Within scalar-relativistic LDA, an isolated neutral Ni–In atom pair (unrestricted formalism, lowest electronic state obtained) (remark: unlike r2SCAN's) is found to have a number of unpaired electrons (nα − nβ) at r = 0.35 Å of 1, a number of unpaired electrons (nα − nβ) at r = 0.45 Å of 1, a number of unpaired electrons (nα − nβ) at r = 0.5 Å of 1 and a number of unpaired electrons (nα − nβ) at r = 1.1 Å of 1. Within scalar-relativistic MP2, an isolated neutral Si–Ar atom pair (unrestricted formalism, lowest electronic state obtained) (remark: unlike r2SCAN's) is found to have a number of unpaired electrons (nα − nβ) at r = 0.45 Å of 2, a number of unpaired electrons (nα − nβ) at r = 0.5 Å of 2, a number of unpaired electrons (nα − nβ) at r = 0.6 Å of 2, a number of unpaired electrons (nα − nβ) at r = 0.7 Å of 2 and a number of unpaired electrons (nα − nβ) at r = 0.8 Å of 2. Within scalar-relativistic MP2, an isolated neutral Al–Rb atom pair (unrestricted formalism, lowest electronic state obtained) (remark: unlike r2SCAN's) is found to have a number of unpaired electrons (nα − nβ) at r = 0.25 Å of 0.00, a number of unpaired electrons (nα − nβ) at r = 0.4 Å of 0.00, a number of unpaired electrons (nα − nβ) at r = 0.7 Å of 2 and a number of unpaired electrons (nα − nβ) at r = 0.8 Å of 2. an isolated neutral Ba–La atom pair (unrestricted formalism, lowest electronic state obtained) was studied in scalar-relativistic ωB97M-V (remark: unlike r2SCAN's), where its number of unpaired electrons (nα − nβ) at r = 2.6 Å equals 1 and its number of unpaired electrons (nα − nβ) at r = 2.8 Å equals 3. Within scalar-relativistic r2SCAN, an isolated neutral F–Ti atom pair (unrestricted formalism, lowest electronic state obtained) is found to have a number of unpaired electrons (nα − nβ) at r = 1.5 Å of 3. an isolated neutral Mo–Pb atom pair (unrestricted formalism, lowest electronic state obtained) was studied in scalar-relativistic MP2 (remark: unlike r2SCAN's), where its number of unpaired electrons (nα − nβ) at r = 0.5 Å equals 0.00, its number of unpaired electrons (nα − nβ) at r = 1.4 Å equals 0.00 and its number of unpaired electrons (nα − nβ) at r = 1.6 Å equals 2. an isolated neutral Co–Nb atom pair (unrestricted formalism, lowest electronic state obtained) was studied in scalar-relativistic MP2 (remark: less sure, as one determinant describes the pair poorly; unlike r2SCAN's), where its number of unpaired electrons (nα − nβ) at r = 1.2 Å equals 2, its number of unpaired electrons (nα − nβ) at r = 1.5 Å equals 0.00, its number of unpaired electrons (nα − nβ) at r = 1.6 Å equals 0.00, its number of unpaired electrons (nα − nβ) at r = 1.8 Å equals 0.00 and its number of unpaired electrons (nα − nβ) at r = 2 Å equals 0.00. an isolated pair of neutral Na and Sc atoms (lowest electronic state found, spin-unrestricted) was studied in scalar-relativistic Hartree-Fock (remark: unlike r2SCAN's), where its number of unpaired electrons (nα − nβ) at r = 1.2 Å equals 2. Within scalar-relativistic MP2, an isolated neutral Cr–Ru atom pair (unrestricted formalism, lowest electronic state obtained) (remark: less sure, as one determinant describes the pair poorly; unlike r2SCAN's) is found to have a number of unpaired electrons (nα − nβ) at r = 1.4 Å of 0.00, a number of unpaired electrons (nα − nβ) at r = 1.5 Å of 0.00, a number of unpaired electrons (nα − nβ) at r = 1.6 Å of 0.00 and a number of unpaired electrons (nα − nβ) at r = 1.8 Å of 0.00. Within scalar-relativistic r2SCAN, an isolated neutral F–Sr atom pair (unrestricted formalism, lowest electronic state obtained) is found to have a number of unpaired electrons (nα − nβ) at r = 0.15 Å of 1, a number of unpaired electrons (nα − nβ) at r = 0.2 Å of 1, a number of unpaired electrons (nα − nβ) at r = 0.25 Å of 3, a number of unpaired electrons (nα − nβ) at r = 0.3 Å of 3, a number of unpaired electrons (nα − nβ) at r = 0.35 Å of 1 and a number of unpaired electrons (nα − nβ) at r = 0.4 Å of 1. an isolated neutral Zn–Ru atom pair (unrestricted formalism, lowest electronic state obtained) was studied in scalar-relativistic r2SCAN, where its number of unpaired electrons (nα − nβ) at r = 0.3 Å equals 0.00, its number of unpaired electrons (nα − nβ) at r = 0.35 Å equals 0.00, its number of unpaired electrons (nα − nβ) at r = 0.4 Å equals 2, its number of unpaired electrons (nα − nβ) at r = 0.45 Å equals 0.00, its number of unpaired electrons (nα − nβ) at r = 0.5 Å equals 0.00 and its number of unpaired electrons (nα − nβ) at r = 0.6 Å equals 0.00. an isolated neutral Br–Rh atom pair (unrestricted formalism, lowest electronic state obtained) was studied in scalar-relativistic Hartree-Fock (remark: unlike r2SCAN's), where its number of unpaired electrons (nα − nβ) at r = 0.3 Å equals 2.